DFT results

compound & case & theory & remark & lowest segregation energy relative to the same kind of site in bulk NiAl (negative if bound) [eV] \\
\hline
symmetric Σ7 (321)[$\bar{1}$11] tilt grain boundary in NiAl (CsCl structure) decorated with P on Al sites & 1.09 solute atoms per nm² & GGA-PBEsol & not checked against measurements & -0.93 \\